R-3m NaInS2(10-14) on P-4m2 CdZnTe2(100) [zincblende (110)] by r2SCAN+rVV10 with HSE06 band edges => valence band lineup (NaInS<sub>2</sub> measured from CdZnTe<sub>2</sub>) -1.84 eV, conduction band lineup (NaInS<sub>2</sub> measured from CdZnTe<sub>2</sub>) -0.57 eV
a-SiO<sub>2</sub>/largely crystalline HfO<sub>2</sub> stack with a dipole layer of 50% Ce/50% Zr oxide by r2SCAN (remark: a learned potential made the glass) => ΔV<sub>th</sub> -0.404 V, added thickness 2.827 angstrom, energy per cation relative to the crystalline oxide 0.473 eV
Pt3Sr on amorphous HfO2 by r2SCAN (remark: a learned potential made the glass; this method failed a lab check: effective work function on HfO₂) => effective gate work function φ<sub>m</sub>,eff 3.874 eV
YIn on Ge(110) by r2SCAN with HSE06 band edges (remark: this method failed its lab check) => Schottky barrier height for electrons 0.44 eV, Schottky barrier height for holes 0.21 eV
interface between amorphous BN<sub>0.39</sub>O<sub>0.91</sub> and GaN by r2SCAN (remark: a learned potential made the glass) => insulator mass density ρ 1.680 g/cm3, optical permittivity of the dielectric 2.305
4H-SiC (0001)/Ti<sub>2</sub>N interface by r2SCAN => interface energy 1.62 J/m2
Pm-3m SrMg(110) on R-3 MnTiO3(10-14) by r2SCAN+rVV10 with HSE06 band edges (remark: this method failed a lab check: a barrier's change between two metals on one substrate) => Schottky barrier height for electrons 0.61 eV, Schottky barrier height for holes 2.74 eV
Sr<sub>2</sub>Si (100)/BaSiF<sub>6</sub> (10-10) junction by r2SCAN+rVV10 with HSE06 band edges => valence band lineup (Sr<sub>2</sub>Si measured from BaSiF<sub>6</sub>) 8.12 eV, conduction band lineup (Sr<sub>2</sub>Si measured from BaSiF<sub>6</sub>) -1.41 eV
interstitial F at the SiO<sub>2</sub>/Si(111) interface, abrupt model, areal density 0.49 × 10¹⁴ cm⁻² by r2SCAN (remark: another sort of site lies lower; includes band bending; an idealized interface; this method failed its lab check) => electron potential energy step due to the dopant, SiO<sub>2</sub> side minus Si side 0.07 eV
Fddd TiSi2(111) on P63/mmc MoSe2(0001) by r2SCAN+rVV10 with HSE06 band edges (remark: this method failed a lab check: a barrier's change between two metals on one substrate) => Schottky barrier height for electrons 0.59 eV, Schottky barrier height for holes 0.81 eV
Cr<sub>2</sub>AlC (0001) on a LiB<sub>3</sub>O<sub>5</sub> (100) substrate by r2SCAN+rVV10 with HSE06 band edges (remark: this method failed a lab check: a barrier's change between two metals on one substrate) => Schottky barrier height for electrons 2.82 eV, Schottky barrier height for holes 5.60 eV
TiH2 on diamond(001) by r2SCAN => interface energy 3.05 J/m2
I-42d CuInTe2(110) on F-43m AlSb(110) by r2SCAN+rVV10 with HSE06 band edges => valence band lineup (CuInTe<sub>2</sub> measured from AlSb) 0.04 eV
Eu on 6H-SiC(0001) by r2SCAN with HSE06 band edges (remark: this method failed its lab check) => Schottky barrier height for electrons 0.64 eV, Schottky barrier height for holes 2.26 eV
film of VN (100) on SrSe (100) by r2SCAN+rVV10 => shortest interatomic distance across the interface 2.88 angstrom, interface dipole potential 0.53 eV
LiC (101)/AgInTe<sub>2</sub> (110) junction by r2SCAN+rVV10 with HSE06 band edges => valence band lineup (LiC measured from AgInTe<sub>2</sub>) -2.69 eV, conduction band lineup (LiC measured from AgInTe<sub>2</sub>) 1.16 eV
a-SiO<sub>2</sub>/largely crystalline HfO<sub>2</sub> stack with a dipole layer of 75% Tl/25% Ti oxide by r2SCAN with HSE06's opening (remark: a learned potential made the glass) => calculated slab band gap 3.764 eV
Pmmn Ag3Sn(100) on F-43m BN(110) by r2SCAN+rVV10 (remark: this method failed a lab check: work of separation) => work of separation 0.45 J/m2
film of V<sub>3</sub>B<sub>4</sub> (001) on AgAlTe<sub>2</sub> (110) by r2SCAN+rVV10 (remark: this method failed a lab check: work of separation) => work of separation 2.26 J/m2
Cu (001)–WO<sub>3</sub> (010) interface by r2SCAN+rVV10 with HSE06 band edges => Schottky barrier height for electrons 0.03 eV
SnSb2Te4 on PtSTe by HSE06 with r2SCAN's spin-orbit shift => calculated band gap E<sub>g</sub> of PtSTe 1.230 eV, calculated band gap E<sub>g</sub> of SnSb<sub>2</sub>Te<sub>4</sub> 0.585 eV
Bi(0001) on TaC(110) (rock salt structure) by r2SCAN+rVV10 => work of separation 1.37 J/m2, θ<sub>c</sub> 0 degrees, vertical distance across the interface 2.37 angstrom
CdS (10-10)/Ta interface by r2SCAN with HSE06 band edges (remark: this method failed a lab check: a barrier's change between two contacts on one III–V crystal; this method failed a lab check: a barrier's change between two nitrides or other such compounds on Si or Ge) => Schottky barrier height for electrons 0.06 eV, Schottky barrier height for holes 2.11 eV
InAs/In0.5625Al0.4375As0.75Sb0.25 on GaSb(001) by HSE06+SOC => conduction band lineup (In<sub>0.5625</sub>Al<sub>0.4375</sub>As<sub>0.75</sub>Sb<sub>0.25</sub> measured from InAs) 0.604 eV, valence band lineup (InAs measured from In<sub>0.5625</sub>Al<sub>0.4375</sub>As<sub>0.75</sub>Sb<sub>0.25</sub>) -0.051 eV, calculated band gap E<sub>g</sub> of InAs 0.263 eV, calculated band gap E<sub>g</sub> of In<sub>0.5625</sub>Al<sub>0.4375</sub>As<sub>0.75</sub>Sb<sub>0.25</sub> 0.816 eV